First-principles data

Q: What does DFT (r2SCAN) give for Fe6BC in Pmc2_1, orthorhombic?
A: The minimum Fe–C interatomic distance is 2.02 Å and the minimum Fe–B interatomic distance is 2.06 Å.

Task: estimate the r²SCAN+rVV10 result for C4H12F6N10Si in P-1, triclinic.
Answer: minimum N–H interatomic distance 1.01 Å, minimum C–N interatomic distance 1.31 Å, minimum Si–F interatomic distance 1.68 Å and minimum H–F interatomic distance 1.70 Å

Task: estimate the DFT (r2SCAN) result for L12 Zr3In.
Answer: minimum Zr–In interatomic distance 3.16 Å and minimum Zr–Zr interatomic distance 3.16 Å

Task: estimate the DFT (r2SCAN) result for Mg6AuSn in P4/mmm, tetragonal.
Answer: minimum Mg–Au interatomic distance 2.98 Å, minimum Mg–Mg interatomic distance 2.98 Å and minimum Mg–Sn interatomic distance 3.06 Å

Task: estimate the DFT (r2SCAN) result for Sm2UO6 in Immm.
Answer: minimum U–O interatomic distance 2.15 Å and minimum Sm–O interatomic distance 2.38 Å

Q: What does DFT (r2SCAN) give for Sc5In2Bi in I4/mcm, tetragonal?
A: The minimum Sc–In interatomic distance is 2.91 Å and the minimum Sc–Bi interatomic distance is 3.04 Å.

Task: estimate the DFT (r2SCAN) result for Mg4Pt2GaGe in P-6m2, hexagonal.
Answer: minimum Pt–Ga interatomic distance 2.52 Å, minimum Pt–Ge interatomic distance 2.52 Å, minimum Mg–Mg interatomic distance 2.80 Å and minimum Mg–Pt interatomic distance 2.82 Å

Q: What does r²SCAN+rVV10 give for K2ZnCl4 in Pnma, orthorhombic?
A: The minimum Zn–Cl interatomic distance is 2.23 Å and the minimum K–Cl interatomic distance is 3.08 Å.

Q: What does DFT (r2SCAN) give for Mg2RhIr in Fm-3m, cubic?
A: The minimum Mg–Ir interatomic distance is 2.68 Å and the minimum Mg–Rh interatomic distance is 2.68 Å.

Q: What does DFT (r2SCAN) give for Ba2Pt6SiAs in R-3m, rhombohedral?
A: The minimum Pt–Si interatomic distance is 2.43 Å, the minimum Pt–As interatomic distance is 2.46 Å and the minimum Ba–Pt interatomic distance is 3.27 Å.

Task: estimate the DFT (r2SCAN) result for Mn9Co4Ga11 in Cm.
Answer: minimum Co–Ga interatomic distance 2.38 Å, minimum Mn–Co interatomic distance 2.52 Å, minimum Mn–Mn interatomic distance 2.62 Å and minimum Mn–Ga interatomic distance 2.65 Å

Task: estimate the DFT (r2SCAN) result for Sr3Zn3Ga2 in Cmcm, orthorhombic.
Answer: minimum Zn–Ga interatomic distance 2.57 Å and minimum Sr–Zn interatomic distance 3.19 Å